{"compound": "KAu4Sn2", "space_group": "I-4c2, no. 120", "system": "(100) surface", "method": "DFT (r2SCAN)", "surface energy [J m⁻²]": 0.4}
{"compound": "SiBr2Cl2", "space_group": "C2/c, no. 15", "system": "(31-1) surface", "method": "r²SCAN+rVV10", "surface energy [J m⁻²]": 0.1}
{"compound": "L12 HfRh3", "system": "(111) surface", "method": "DFT (r2SCAN)", "surface energy [J m⁻²]": 2.3}
{"compound": "Ti6ON2", "space_group": "Pnnm, no. 58", "system": "(012) surface", "method": "r²SCAN+rVV10", "surface energy [J m⁻²]": 2.8}
{"compound": "La7ScTi8Sb8O48", "space_group": "P312, no. 149", "system": "(10-11) surface", "method": "DFT (r2SCAN)", "surface energy [J m⁻²]": 0.9}
{"compound": "Nb3Co3C", "space_group": "Fd-3m, no. 227", "system": "(311) surface", "method": "DFT (r2SCAN)", "surface energy [J m⁻²]": 2.8}
{"compound": "rhombohedral Y2Fe17", "space_group": "R-3m", "system": "(01-12) surface", "method": "DFT (r2SCAN)", "surface energy [J m⁻²]": 2.1}
{"compound": "Ba3Te4O11", "space_group": "P-1, no. 2", "system": "(10-1) surface", "method": "DFT (r2SCAN)", "surface energy [J m⁻²]": 0.3}